First-principles data

At the rev-vdW-DF2 level, NO adsorbed on Mo(110) precovered with 4.5 N(CH3)2 per nm² (1.12 nm² cell) (remark: the layer rearranges into a higher form than its reference, and a lower one may exist) shows a shortest N–Mo bond length between adsorbate and surface of 2.00 Å, a shortest O–Mo bond length between adsorbate and surface of 2.10 Å and an intramolecular N–O bond length of the adsorbed species of 1.43 Å. At the PBE0-D3(BJ) on r2SCAN+rVV10 geometries level, the reaction Si-CH3 + H2S → Si-SH + CH4 of one molecule with one Si-CH3 bond in hydrogenated amorphous silicon carbide (SiC:H) with 42% H (modelled as Si40C44H60) (at one 1.89 Å bond picked for a low product, with the attacked Si bonded to 4 C, and the leaving C to 3 H and 1 Si at angles of 104°, 109° and 122° to the bond) (remark: not checked against measurements; the glass is a bond-switching model) shows a pre-reactive complex energy relative to the separated reactants (free molecule and empty glass) of -0.15 eV. At the r2SCAN on HSE06 geometries level, a Ni dopant on an Al site (NiAl) in 2H-aluminum nitride (charge -1, spin 1, about Cs symmetry, nucleus: N with 3 Al at 1.83 to 1.86 Å and 1 Ni at 2.01 Å, 2.01 Å from the atom with the most spin, mean of 2 alike) (remark: in a test radical the isotropic part was over 25% off the all-electron value) shows an isotropic hyperfine parameter A_iso of ¹⁴N of 6.58 MHz and an axial part b of the ¹⁴N hyperfine interaction (A∥ = a_iso + 2b) of 2.03 MHz. According to PBEsol ΔSCF on r2SCAN+rVV10 geometries, a Cl atom (bonded to Al) of intact adsorbed AlCl3 on hydroxylated monoclinic ZrO2(-111), with 4.5 bridging OH per nm² (coverage 0.75 per nm²) (remark: its lab check passed, but had no case like this; a bond of the surface opens) has a Cl 2p3/2 binding energy (referenced to the vacuum level of the adsorbate-free surface, calibrated to one measured line) of 202.75 eV. According to r2SCAN ΔSCF on r2SCAN+rVV10 geometries, an F atom (bonded to Mo; F-Mo 1.83 Å; one of 2 alike) of intact adsorbed MoF6 on hydroxylated anatase TiO2 (001) facet with 4.7 singly coordinated OH groups per nm² (adsorbed at a surface density of 0.78 × 10¹⁴ per cm²) (remark: not checked against measurements; the real surface's full reconstruction is left out; at best metastable, as a reacted form is lower) has a F 1s binding energy shift relative to F bonded to Mo in gas-phase MoF6 of -2.11 eV, an initial-state contribution to the fluorine 1s chemical shift from fluorine bonded to molybdenum in MoF6 vapour of -0.58 eV and a final-state effect on the F 1s core-electron binding energy shift from F bonded to Mo in gaseous MoF6 of -1.53 eV. According to HSE06, N on O's site near the interface of amorphous HfO2 on amorphous InGaZn4O7 (2.8 Å into the amorphous HfO2 from interface 2, at a site bonded to 3 Hf + 1 Zn) (remark: one site in one model; this method missed its lab check) has an isotropic N-14 hyperfine coupling constant of the atom with the largest spin density, charge state +2 of 30.6 MHz. At the HSE06 level, Mg on Hf's site next to Si on Hf's site in HfO2 (Pca21) (charge -3, spin 1/2, about C1 symmetry, nucleus: Mg with 6 O at 2.11 to 2.27 Å, part of the defect, 3.19 Å from the atom with the most spin) (remark: the electron may be partly the host's own; the isotropic part lacks core polarization) shows an isotropic HFCC of magnesium-25 of -1.47 MHz and an anisotropic ²⁵Mg hyperfine coupling constant b (A∥ = a + 2b) of -0.16 MHz. At the HSE06 level, a Si dangling bond (backed by two Si and one O) with added S near the interface of SiO2 on Si0.75Ge0.25(001) strained to Si (Si0.75Ge0.25 side of interface 2, d = 0.8 Å) (remark: one site in one model; the passivant also bonds to other atoms; this method missed its lab check) shows an isotropic Si-29 hyperfine coupling constant of the atom with the largest spin density, charge state 0 of -255.3 MHz. According to PBEsol, Si diffusion along the Σ17 (530)[001] symmetric tilt grain boundary in bcc W (remark: the same calculation in r2SCAN missed its lab check) has a migration energy of the Si–vacancy pair on W sites along [3-50] of 2.03 eV, a migration energy of the Si interstitial or interstitialcy along [001] of 2.03 eV and a migration energy of the Si interstitial or interstitialcy along [3-50] of 3.17 eV. According to LAK on r2SCAN geometries, an O atom (neighbours Ga at 1.93 Å (which has 4 O), Zn at 1.98 Å (4 O), In at 2.27 Å (5 O), In at 2.31 Å (6 O); 2.77 Å from the defect) at an O vacancy (charge +2; the missing O was bonded to 2 In, 1 Ga and 1 Zn; nearest metals In at 1.9 Å, Ga at 2.0 Å, In at 2.6 Å, In at 2.9 Å and Zn at 3.2 Å) in amorphous In-Ga-Zn oxide (In:Ga:Zn = 3:1:2) (remark: such values missed their lab check; a learned potential made the glass; includes a lasting rearrangement of the glass) has an oxygen-17 quadrupolar coupling C_Q of 2.82 MHz and an electric field gradient asymmetry parameter of 0.22. According to RPBE on rescaled rev-vdW-DF2 geometries, the Sc_Mo defect 0.6 Å beneath the Si-terminated (110) surface of Mo3Si (remark: the same calculation in rev-vdW-DF2 missed its lab check on pure metals) has a substitution energy of Sc for Mo relative to bulk Sc and bulk Mo of -1.20 eV and an E_segr from a like site at 4.1 Å depth to this site (negative if exothermic) of -1.31 eV. According to r²SCAN, a Zn atom (bonded to 5 O; 2.82 Å from the defect) at interstitial H (charge -1; as a hydroxyl; nearest metals Zn at 2.3 Å, Zn at 2.3 Å, Zn at 2.4 Å, Zn at 2.4 Å and Zn at 2.5 Å) in amorphous Ga-Zn oxide (Ga:Zn = 1:5) (remark: not checked against measurements; a learned potential made the glass; it may ionize in a larger cell; metals trap two of the electrons, and in HSE06 such forms are almost never as stable as charge +1; includes a lasting rearrangement of the glass; without the cell's charged background, about 0.2 eV higher per unit of positive charge; with the core hole its sign may differ) has a ΔE_B(Zn 1s, initial state) with respect to the pristine-film Zn average of -0.21 eV and an initial-state Zn 1s core-level binding energy shift relative to the same atom in the defect-free structure of -0.09 eV. At the LC-ωPBE-D3(BJ)/SMD//B3LYP-D4 level, the aqueous cleavage of the Al-O bond of [AlF2(H2O)3-OH2]⁺ by water (3 further explicit waters, in pure water, water exchange) (remark: this method missed its lab check; ωB97M-V's barriers on metals are below measured ones) shows a maximum Gibbs energy rise from the reactants or any minimum to a later transition state at 25 °C of 37.7 kJ mol⁻¹ and a log10 of the pseudo-first-order Eyring rate constant per bond in s⁻¹ at 25 °C in pure water of 6.2. At the RPBE//rev-vdW-DF2 level, BH3(ads) on Ir(111) at a preadsorbed hfac coverage of 1.9 nm⁻² (1.61 nm² cell, hfac: hexafluoroacetylacetonate) (remark: the same calculation in rev-vdW-DF2 missed its lab check on clean surfaces; the clean surface's cell may differ in width) shows an E_ads − E_ads(clean surface), positive if weaker of 0.24 eV. At the LAK on r2SCAN geometries level, BP (space group F-43m) doped with O to 2.7×10²¹ cm⁻³ (6.25% substitution of P) (ordered neutral dopants, r2SCAN lattice parameters of the pristine host, site symmetry 3m, spin-orbit coupling neglected) (remark: not checked against measurements) shows an electron–dopant scattering potential (rms matrix element × cell volume) for states 1.39 Å⁻¹ apart and 0.10 eV from the band edge of 14 eV Å³. At the RPBE on r2SCAN geometries level, interstitial Ir in HfN (Fm-3m) (remark: not checked against measurements; it pushes an atom of N off its site) shows an E_sol(Ir) vs. bulk Ir of 8.41 eV. At the r2SCAN on HSE06 geometries level, an Ag dopant on a Ga site (AgGa) in monoclinic gallium oxide (charge 0, spin 1, on the Ga site with 6 O at a mean 2.00 Å, about Cs symmetry, nucleus: Ga with 4 O at 1.83 to 1.86 Å, 3.36 Å from the atom with the most spin, mean of 2 alike) shows a nuclear quadrupole coupling constant (NQCC) of gallium-69 of 12.8 MHz and a Voronoi spin population of the atom of 0.002 electrons. At the r²SCAN level, a Ga atom (neighbours O at 1.85, 1.88 and 1.90 Å; H at 2.07 Å; nearest metal Ga at 2.92 Å; 1.83 Å from the defect) with the most spin in its sphere at an O vacancy holding one H (charge 0; as H on metal; the missing O was bonded to 2 Ga and 1 Zn; nearest metals Ga at 1.8 Å, Ga at 1.9 Å, Zn at 2.1 Å, Zn at 3.5 Å and In at 3.7 Å) in a-InGaZnO (In:Ga:Zn = 1:4:1) (remark: not checked against measurements; a learned potential made the glass; it may ionize in a larger cell; this method's Ga and In couplings were 30 to 70% too small in two measured radicals; the isotropic part lacks core polarization; this form is never the stable one in HSE06) shows an a_iso for ⁶⁹Ga of 2742 MHz, a ⁶⁹Ga hyperfine tensor eigenvalue closest to zero of 2678 MHz, a ⁶⁹Ga hyperfine principal value (intermediate in magnitude) of 2681 MHz and a largest-magnitude principal component of the gallium-69 hyperfine interaction of 2867 MHz. At the r2SCAN+rVV10 level, the reaction N-TaCl4* + H → N-TaCl3* + HCl (ligand's removal by a hydrogen atom; following N-H* + TaCl5 → N-TaCl4* + HCl; the grafted Ta is bonded to one N of the surface) on θ-phase TaN(0001) with one monolayer of NH occupying the lattice sites of the next N layer (0.89 nm² surface cell) (remark: not checked against measurements) shows a ΔE‡ (from the adsorbed state) of 0.15 eV. According to r2SCAN+rVV10//rev-vdW-DF2, H transfer from adsorbed HCHO to the Si/Ti-terminated C54-TiSi2(131) surface (unit cell with a < b < c) to give HCO* and H* (remark: not checked against measurements) has a ΔE_rxn (species adsorbed separately) of 0.15 eV. At the HSE06 on r2SCAN geometries level, an In atom (bonded to 6 O; 3.56 Å from the defect) at an O vacancy holding two H (charge +2; as one H on metal and a hydroxyl; the missing O was bonded to 3 In; nearest metals In at 2.0 Å, In at 2.1 Å, In at 2.3 Å, Zn at 3.4 Å and In at 3.6 Å) in amorphous In-Zn-O with In:Zn = 5:1 (remark: such values missed their lab check, which had only other elements; a learned potential made the glass) shows a ¹¹⁵In NQCC (C_Q) of -296 MHz. At the r2SCAN+rVV10 level, the reaction Ti-O + H2 → Ti-H + H-O of one molecule with one Ti-O bond in SrTiO3 glass (at one 1.8 Å bond picked as typical, with the attacked Ti bonded to 4 O, and the leaving O to 1 Ti and 4 Sr at angles of 83°, 86°, 106° and 120° to the bond) (remark: not checked against measurements; a learned potential made the glass; the search is unsure in glasses with a metal) shows a pre-reactive complex energy relative to the separated reactants (free molecule and empty glass) of -0.15 eV. According to HSE06 (partly with r2SCAN force constants) + T-matrix and Boltzmann transport, Ta in an interstitial position (Ta_i) in 4H-silicon carbide (P63mc) (4H polytype, +3 charge state, defect concentration 1×10²⁰ cm⁻³, free-carrier scattering neglected) (remark: the same calculation in r2SCAN missed its lab check on dopants that give free carriers; the defect's scattering is probably a little low; from a small supercell, whose images affect the defect strongly) has an avg. phonon-defect relaxation rate 1/τ_def (f = 2 THz) of 5.4 ns⁻¹, an avg. phonon-defect relaxation rate 1/τ_def (f = 3 THz) of 99 ns⁻¹, an avg. phonon-defect relaxation rate 1/τ_def (f = 4 THz) of 390 ns⁻¹, an avg. phonon-defect relaxation rate 1/τ_def (f = 6 THz) of 180 ns⁻¹, an avg. phonon-defect relaxation rate 1/τ_def (f = 8 THz) of 190 ns⁻¹ and an avg. phonon-defect relaxation rate 1/τ_def (f = 12 THz) of 210 ns⁻¹. At the r²SCAN level, W diffusing by the vacancy mechanism in Ni2Si (dinickel silicide) (Pnma) (replacing nickel, paired with a nickel vacancy, b the shortest and c the longest axis) shows a QTAIM charge of W in the ground-state configuration of 0.51 e, a magnetic moment of the tungsten atom in the minimum-energy configuration of 0 μ_B, a relaxation volume in the lowest-energy state of 2.4 Å^3, a d_min(W-Si) in the lowest-energy configuration of 2.46 Å and a d_min(W-Ni) in the lowest-energy configuration of 2.62 Å. At the ωB97X-D3(BJ) level, the transition state for the protolysis reaction Al(CH3)2Cl + CH3CH(CH3)OH → Al(CH3CH(CH3)O)(CH3)Cl + CH4 in the gas phase (along the singlet reaction coordinate) shows a forming H–C bond length of 1.46 Å and a Mayer bond order of the incipient H···C bond of 0.40. At the PBE0-D3(BJ) on r2SCAN+rVV10 geometries level, the reaction Si-O + NH3 → Si-NH2 + H-O of one molecule with one Si-O bond in La2Si2O7 glass (for a representative 1.61 Å bond between the Si under attack (bound to 4 O) and the leaving-group O (bound to 1 Si and 2 La, at 95° and 139° to the bond)) (remark: not checked against measurements; a learned potential made the glass; other bonds change too; the search is unsure in glasses with a metal) shows a pre-reactive complex energy relative to the separated reactants (free molecule and empty glass) of 0.02 eV. According to r2SCAN+rVV10, B-Gd co-doped wurtzite AlN with 8.33% B and 8.33% Gd on the cation sites (fully relaxed, one Al40B4Gd4N48 SQS, uniform switching through the layered hexagonal (P6_3/mmc) structure) (remark: this method missed its lab check; real films switch at far lower fields) has an E_c,int from the path's maximum slope, forward direction of 31.1 MV/cm and an intrinsic coercive field for backward switching, from the steepest slope of the energy path of 33.6 MV/cm. According to LAK with a full core hole on r2SCAN geometries, an O atom (neighbours Zn at 1.91 Å (which has 4 O), Zn at 2.00 Å (4 O), Zn at 2.01 Å (4 O), Zn at 2.05 Å (4 O)) in amorphous In-Zn-O with In:Zn = 1:5 (quenched, defect-free, sample ID 2, 1 eV broadening applied, energy calibrant: measured ZnO peak) (remark: not checked against measurements; a learned potential made the glass) has a X-ray absorption cross-section σ at O K-edge peak 1 of 4 of 1.04 Mb, an oxygen K-edge photoabsorption cross section at peak 2 of 4 of 0.88 Mb, an O K-edge absorption cross section at the 3rd of 4 peaks of 0.50 Mb and an absolute height of the 4th of 4 oxygen K-edge XAS peaks of 0.50 Mb. According to rev-vdW-DF2 on r2SCAN+rVV10 geometries, the reaction Si-H + HBr → Si-Br + H2 of one molecule with one Si-H bond in a-Si:H with 10 at.% H (H12Si108 model) (d(Si–H) = 1.49 Å, site selected for a low-lying TS, Si attacked (Si–H 1.49 Å, Si–Si 2.37, 2.42, 2.48 Å), H leaving (bonded to 1 Si)) (remark: not checked against measurements; a learned potential made the glass; some cells of the glass have a lower form) has a pre-reactive complex energy relative to the separated reactants (free molecule and empty glass) of -0.16 eV. At the r²SCAN level, N_O with added H near the a-SiO2/a-InGaZnO4 interface (distance from interface 1 into the amorphous InGaZnO4: 1.3 Å) (remark: one site in one model; not checked against measurements) shows a binding energy of H relative to a free H atom (positive if bound), charge state 0 before and after binding of 4.63 eV and an E_bind of H (isolated-atom reference, positive = stable against loss of the atom), E_F at the amorphous InGaZnO4 CBM of 4.44 eV. According to RPBE on rescaled rev-vdW-DF2 geometries, a single Ag impurity on a subsurface Ni site 3.4 Å deep in ferromagnetic Ni(100) (remark: the same calculation in rev-vdW-DF2 missed its lab check on pure metals) has a reaction energy for substituting Ag for Ni, consuming solid Ag and forming ferromagnetic solid Ni of 1.11 eV and an E_segr from a like site at 5.2 Å depth to this site (negative if exothermic) of 0.00 eV. According to rev-vdW-DF2, the band of the antisymmetric C-H stretch of CH3 bonded to Si (the higher in wavenumber of 2 such; 2 modes per cell) at the reacting site after the step SiMe3(NMe2) → SiMe3* + NMe2* on bare (111)-oriented Al (cell area 1.1 nm²) (remark: such values missed their lab check in r2SCAN+rVV10; the product may have lower forms) has an intensity-weighted band center in the harmonic approximation of 3032 cm^-1.